Nd1 Pd1 Sc1 Te3 (P2_1/m) / r²SCAN+rVV10 / resistivity times mean free path along worst axis: 690 ×10⁻¹⁶ Ω m²
Ni5Cu2Al (Pbam) / r2SCAN meta-GGA / resistivity times mean free path along worst axis: 12.4 ×10⁻¹⁶ Ω m² / spin polarisation of current: 36 %
Au2 Ni1 Zr6 (P-62m) / r2SCAN meta-GGA / resistivity times mean free path along worst axis: 23.9 ×10⁻¹⁶ Ω m²
GdY2Cu3In3 (Amm2) / r2SCAN meta-GGA / resistivity times mean free path along worst axis: 50.4 ×10⁻¹⁶ Ω m²
Ca1 In4 (C2/m) / r2SCAN meta-GGA / resistivity times mean free path along worst axis: 40.0 ×10⁻¹⁶ Ω m²
Ag2 B3 Ir4 (Amm2) / r2SCAN meta-GGA / resistivity times mean free path along worst axis: 42.5 ×10⁻¹⁶ Ω m²
Ba2 In1 Pd2 (C2/c) / r2SCAN meta-GGA / resistivity times mean free path along worst axis: 92.2 ×10⁻¹⁶ Ω m²
B2 C1 Fe2 La2 (C2/m) / r2SCAN meta-GGA / resistivity times mean free path along worst axis: 76.8 ×10⁻¹⁶ Ω m²
Zr12TiIn3 (P4/mmm) / r2SCAN meta-GGA / resistivity times mean free path along worst axis: 26.0 ×10⁻¹⁶ Ω m²
Ba1 Ge1 Pt2 (Pnma) / r2SCAN meta-GGA / resistivity times mean free path along worst axis: 53.7 ×10⁻¹⁶ Ω m²
Ta2Cr3Mn (R-3m) / r2SCAN meta-GGA / resistivity times mean free path along worst axis: 26.2 ×10⁻¹⁶ Ω m²
Ba2Pt6GaSi (R-3m) / r2SCAN meta-GGA / resistivity times mean free path along worst axis: 61.6 ×10⁻¹⁶ Ω m²
V1 W2 (Fmmm) / r2SCAN meta-GGA / resistivity times mean free path along worst axis: 9.42 ×10⁻¹⁶ Ω m²
Mn3GeN (Cmcm) / r2SCAN meta-GGA / resistivity times mean free path along worst axis: 34.3 ×10⁻¹⁶ Ω m²
As1 Ga1 N2 Ti4 (P-6m2) / r2SCAN meta-GGA / resistivity times mean free path along worst axis: 27.6 ×10⁻¹⁶ Ω m²
Ta2 Te6 Ti1 (C2/m) / r²SCAN+rVV10 / resistivity times mean free path along worst axis: 139 ×10⁻¹⁶ Ω m²
W7Cr (R-3m) / r2SCAN meta-GGA / resistivity times mean free path along worst axis: 10.5 ×10⁻¹⁶ Ω m²
Mg3 Zn11 (Immm) / r2SCAN meta-GGA / resistivity times mean free path along worst axis: 11.0 ×10⁻¹⁶ Ω m²
Ti6 V1 Zn5 (Cmmm) / r2SCAN meta-GGA / resistivity times mean free path along worst axis: 57.6 ×10⁻¹⁶ Ω m²
Co2 Ni4 Pt3 (C2/m) / r2SCAN meta-GGA / resistivity times mean free path along worst axis: 11.0 ×10⁻¹⁶ Ω m² / spin polarisation of current: 39 %
Ag2 Ba1 Ga4 Pd1 (R-3m) / r2SCAN meta-GGA / resistivity times mean free path along worst axis: 57.6 ×10⁻¹⁶ Ω m²
Ag5 Au1 Zn2 (Pbam) / r2SCAN meta-GGA / resistivity times mean free path along worst axis: 12.1 ×10⁻¹⁶ Ω m²
In1 Mg8 Pt2 (C2/m) / r2SCAN meta-GGA / resistivity times mean free path along worst axis: 22.0 ×10⁻¹⁶ Ω m²
Ir1 Rh1 Zr4 (I422) / r2SCAN meta-GGA / resistivity times mean free path along worst axis: 14.1 ×10⁻¹⁶ Ω m²